Compound  Symmetry  Method  Result
YFe11Si  No. 12  r²SCAN  K0 133 GPa
Mg3In2Al  Cmmm  r²SCAN  elastic stiffness constant C44 19.1 GPa; elastic stiffness constant C55 20.8 GPa; elastic stiffness constant C66 26.3 GPa